Computed values

amorphous-phase InGaZnO4, Ga atom (bonded to 5 O; 3.38 Å from the defect) at an O vacancy holding one H (charge +1; as H on metal; the missing O was bonded to 1 In, 1 Ga and 1 Zn; nearest metals Ga at 1.7 Å, Zn at 2.1 Å, In at 2.3 Å, Zn at 2.8 Å and Zn at 3.0 Å) | HSE06 on r2SCAN geometries (remark: such values missed their lab check; a learned potential made the glass) | nuclear quadrupole coupling constant C_Q of ⁷¹Ga: 19.5 MHz